Computed values

Within r2SCAN-D4/SMD//B3LYP-D4 with 12 explicit outer waters, the electrochemical reduction of [SnF<sub>3</sub>(H<sub>2</sub>O)<sub>3</sub>]⁺(aq) by 2 e⁻ to give [SnF<sub>3</sub>]⁻(aq) with loss of 3 H<sub>2</sub>O (remark: the method's mean absolute error on like measurements is 0.30 V) is found to have a standard-state reduction potential referenced to SHE of 0.02 V. the aqueous half-reaction [Ir(NH3)5(H2O)]⁴⁺ + e⁻ ⇌ [Ir(NH3)5(H2O)]³⁺ was studied in PBE0-D3(BJ)/SMD//B3LYP-D4 with 12 explicit outer waters (remark: the method's mean absolute error on like measurements is 0.19 V), where its standard-state reduction potential referenced to SHE equals 2.15 V. Within ωB97M-V/SMD//B3LYP-D4 with no outer waters, the aqueous half-reaction [VOCl2(H2O)3] + H⁺ + e⁻ ⇌ [VCl2(OH)(H2O)3] (remark: this method missed its lab check; the method's mean absolute error on like measurements is 0.49 V) is found to have a standard-state reduction potential referenced to SHE of 0.52 V. the aqueous half-reaction [MoO2F(OH)(H2O)2] + H⁺ + e⁻ ⇌ [MoOF(OH)2(H2O)2] was studied in ωB97M-V/SMD//B3LYP-D4 with no outer waters (remark: this method missed its lab check; the method's mean absolute error on like measurements is 0.49 V), where its standard-state reduction potential referenced to SHE equals 0.22 V. the aqueous half-reaction [Fe(C3H4N2)(H2O)5]³⁺ + e⁻ ⇌ [Fe(C3H4N2)(H2O)5]²⁺ (ligand, in any protonation state: imidazole) was studied in PBE0-D3(BJ)/SMD//B3LYP-D4 with 12 explicit outer waters (remark: the method's mean absolute error on like measurements is 0.19 V), where its standard-state reduction potential referenced to SHE equals 0.92 V. Within LC-ωPBE-D3(BJ)/SMD//B3LYP-D4 with no outer waters and a literature proton hydration energy, the aqueous half-reaction [MoOF4(H2O)] + e⁻ ⇌ [MoOF4(H2O)]⁻ (remark: the same calculation in ωB97M-V/SMD missed its lab check; the method's mean absolute error on like measurements is 0.44 V) is found to have a standard-state reduction potential referenced to SHE of 1.12 V. Within PBE0-D3(BJ)/SMD//B3LYP-D4 with 12 explicit outer waters, the aqueous half-reaction [VO3Cl]²⁻ + H2O + H⁺ + e⁻ ⇌ [VOCl(OH)3]²⁻ (remark: the method's mean absolute error on like measurements is 0.19 V) is found to have a standard-state reduction potential referenced to SHE of 0.47 V. the aqueous half-reaction [Sn(OH)4(H2O)2] + 2 H⁺ + 2 e⁻ ⇌ [Sn(OH)2(H2O)] + 3 H2O was studied in DLPNO-CCSD(T)/CBS//B3LYP-D4 plus ωB97M-V/SMD solvation with no outer waters (remark: the same calculation in ωB97M-V/SMD missed its lab check; the method's mean absolute error on like measurements is 0.29 V), where its standard-state reduction potential referenced to SHE equals 0.30 V. Within ωB97M-V/SMD//B3LYP-D4 with no outer waters, the aqueous half-reaction [Ni(OH)(H2O)5]²⁺ + H⁺ + e⁻ ⇌ [Ni(H2O)6]²⁺ (remark: this method missed its lab check; the method's mean absolute error on like measurements is 0.49 V; a ligand is largely a radical, so the oxidation state is only formal) is found to have a standard-state reduction potential referenced to SHE of 2.82 V. Within PBE0-D3(BJ)/SMD//B3LYP-D4 with no outer waters, the aqueous half-reaction [VO2Cl2]⁻ + H2O + H⁺ + e⁻ ⇌ [VOCl2(OH)(H2O)]⁻ (remark: the same calculation in ωB97M-V/SMD missed its lab check; the method's mean absolute error on like measurements is 0.38 V) is found to have a standard-state reduction potential referenced to SHE of 0.62 V. the aqueous half-reaction [Fe(NH3)5(H2O)]³⁺ + e⁻ ⇌ [Fe(NH3)5(H2O)]²⁺ was studied in ωB97M-V/SMD//B3LYP-D4 with 12 explicit outer waters (remark: the method's mean absolute error on like measurements is 0.19 V), where its standard-state reduction potential referenced to SHE equals 0.84 V. the aqueous half-reaction [MoOF5]⁻ + H⁺ + e⁻ ⇌ [MoF5(OH)]⁻ was studied in ωB97M-V/C-PCM//B3LYP-D4 with no outer waters (remark: the same calculation in ωB97M-V/SMD missed its lab check), where its standard-state reduction potential referenced to SHE equals 0.26 V. Within r2SCAN-D4/SMD//B3LYP-D4 with no outer waters and a literature proton hydration energy, the aqueous half-reaction [Ru(NH3)(H2O)5]⁴⁺ + e⁻ ⇌ [Ru(NH3)(H2O)5]³⁺ (remark: the same calculation in ωB97M-V/SMD missed its lab check; the method's mean absolute error on like measurements is 0.26 V) is found to have a standard-state reduction potential referenced to SHE of 2.39 V. the aqueous half-reaction [MoOF(OH)2(H2O)2] + H⁺ + e⁻ ⇌ [MoF(OH)3(H2O)2] was studied in LC-ωPBE-D3(BJ)/SMD//B3LYP-D4 with no outer waters (remark: the same calculation in ωB97M-V/SMD missed its lab check; the method's mean absolute error on like measurements is 0.44 V), where its standard-state reduction potential referenced to SHE equals -0.20 V. Within r2SCAN-D4/SMD//B3LYP-D4 with no outer waters and a literature proton hydration energy, the aqueous half-reaction [MoO2(OH)(H2O)3]⁺ + e⁻ ⇌ [MoO(OH)3(H2O)] + H2O (remark: the same calculation in ωB97M-V/SMD missed its lab check; the method's mean absolute error on like measurements is 0.26 V) is found to have a standard-state reduction potential referenced to SHE of 0.06 V. the aqueous half-reaction [SnCl4(OH)2]²⁻ + 2 H⁺ + 2 e⁻ ⇌ [SnCl4]²⁻ + 2 H2O was studied in PBE0-D3(BJ)/SMD//B3LYP-D4 with no outer waters (remark: the same calculation in ωB97M-V/SMD missed its lab check; the method's mean absolute error on like measurements is 0.38 V), where its standard-state reduction potential referenced to SHE equals 0.36 V. Within ωB97M-V/SMD//B3LYP-D4 with 12 explicit outer waters, the half-reaction [Fe(OH)<sub>2</sub>(H<sub>2</sub>O)<sub>4</sub>]⁺(aq) + H⁺(aq) + e⁻ → [Fe(OH)(H<sub>2</sub>O)<sub>5</sub>]⁺(aq) (remark: the method's mean absolute error on like measurements is 0.19 V) is found to have a standard-state reduction potential referenced to SHE of 0.93 V. the aqueous half-reaction [VO2Cl2(OH)]²⁻ + H⁺ + e⁻ ⇌ [VOCl2(OH)2]²⁻ was studied in ωB97M-V/SMD//B3LYP-D4 with no outer waters (remark: this method missed its lab check; the method's mean absolute error on like measurements is 0.49 V), where its standard-state reduction potential referenced to SHE equals 0.99 V. the aqueous half-reaction [RuF5(H2O)]⁻ + e⁻ ⇌ [RuF5(H2O)]²⁻ was studied in LC-ωPBE-D3(BJ)/SMD//B3LYP-D4 with no outer waters and a literature proton hydration energy (remark: the same calculation in ωB97M-V/SMD missed its lab check; the method's mean absolute error on like measurements is 0.44 V), where its standard-state reduction potential referenced to SHE equals 0.10 V. the aqueous half-reaction [Co(OH)3(H2O)3] + e⁻ ⇌ [Co(OH)3(H2O)2]⁻ + H2O was studied in PBE0-D3(BJ)/SMD//B3LYP-D4 with 12 explicit outer waters (remark: the method's mean absolute error on like measurements is 0.19 V), where its standard-state reduction potential referenced to SHE equals 1.20 V. the aqueous half-reaction [CrO2F3(OH)]²⁻ + 3 H⁺ + 3 e⁻ ⇌ [CrF3(OH)2(H2O)]²⁻ was studied in ωB97M-V/SMD//B3LYP-D4 with 12 explicit outer waters (remark: the method's mean absolute error on like measurements is 0.19 V), where its standard-state reduction potential referenced to SHE equals 2.01 V. Within ωB97M-V/SMD//B3LYP-D4 with no outer waters and a literature proton hydration energy, the aqueous half-reaction [MoF2(OH)2(H2O)2] + e⁻ ⇌ [MoF2(OH)2(H2O)2]⁻ (remark: this method missed its lab check; the method's mean absolute error on like measurements is 0.49 V) is found to have a standard-state reduction potential referenced to SHE of -0.68 V. Within LC-ωPBE-D3(BJ)/SMD//B3LYP-D4 with no outer waters and a literature proton hydration energy, the aqueous half-reaction [WO3(OH)]⁻ + 2 H2O + e⁻ ⇌ [WO(OH)5]²⁻ (remark: the same calculation in ωB97M-V/SMD missed its lab check; the method's mean absolute error on like measurements is 0.44 V) is found to have a standard-state reduction potential referenced to SHE of -1.69 V. Within LC-ωPBE-D3(BJ)/SMD//B3LYP-D4 with no outer waters, the aqueous half-reaction [CrO2F2] + 2 H2O + 3 H⁺ + 3 e⁻ ⇌ [CrF2(OH)(H2O)3] (remark: the same calculation in ωB97M-V/SMD missed its lab check; the method's mean absolute error on like measurements is 0.44 V) is found to have a standard-state reduction potential referenced to SHE of 1.60 V.